Simulation summary

formula  symmetry  case  method  remark  result
cubic MgZn₇Se₈  F-43m  lithium on the magnesium site (Li_{Mg}), an ordered alloy, with the pure elements as reservoirs  r2SCAN with HSE06 band edges  not checked against measurements  defect formation energy with EF halfway between the VBM and CBM 0.77 eV; most stable charge state with the Fermi level at midgap -1 e
rutile SnO₂  P4₂/mnm  arsenic on the oxygen site (As_{O}), with the pure elements as reservoirs  HSE06  an unsure finite-size correction; not checked against measurements  defect formation energy with EF halfway between the VBM and CBM 3.16 eV; most stable charge state with the Fermi level at midgap 5 e; formation energy at the VBM for charge state +5 -3.99 eV
alpha-Ga2O3  R-3c  Se on O's site, with the pure elements as reservoirs  HSE06  not checked against measurements  defect formation energy with EF halfway between the VBM and CBM 6.09 eV; most stable charge state with the Fermi level at midgap 0.00 e; formation energy at the VBM for charge state +5 -3.76 eV; formation energy at the VBM for charge state +4 -2.40 eV; formation energy at the VBM for charge state 0 6.09 eV
bixbyite Sc₂O₃  -  iridium on the scandium site (Ir_{Sc}), on the 8a site with 6 O neighbours at a mean 2.12 Å, with the pure elements as reservoirs  r2SCAN with HSE06 band edges  not checked against measurements  defect formation energy with EF halfway between the VBM and CBM 8.40 eV; most stable charge state with the Fermi level at midgap 0.00 e
Si2CN4  Aea2  Zr on C's site, with the pure elements as reservoirs  HSE06  a hybrid suits this metal reservoir poorly; not checked against measurements  defect formation energy with EF halfway between the VBM and CBM 0.03 eV; most stable charge state with the Fermi level at midgap 0.00 e; formation energy at the VBM for charge state +2 -2.25 eV; formation energy at the VBM for charge state +1 -1.59 eV; formation energy at the VBM for charge state 0 0.03 eV
tetragonal InAlP₂  P-4m2  bromine on the phosphorus site (Br_{P}), with the pure elements as reservoirs  rev-vdW-DF2 with HSE06 band edges  not checked against measurements  defect formation energy with EF halfway between the VBM and CBM 1.22 eV; most stable charge state with the Fermi level at midgap 2 e
cubic In₃AlAs₄  P-43m  beryllium on the aluminum site (Be_{Al}), an ordered alloy, with the pure elements as reservoirs  r2SCAN+rVV10 with HSE06 band edges  not checked against measurements  defect formation energy with EF halfway between the VBM and CBM 1.13 eV; most stable charge state with the Fermi level at midgap -1 e
cristobalite-like GeSe₂  I-42d  gold interstitial (Auᵢ), with the pure elements as reservoirs  HSE06  a lower state may be missing; not checked against measurements  defect formation energy with EF halfway between the VBM and CBM 0.68 eV; most stable charge state with the Fermi level at midgap 1 e; formation energy at the VBM for charge state +1 -0.54 eV; formation energy at the VBM for charge state 0 1.54 eV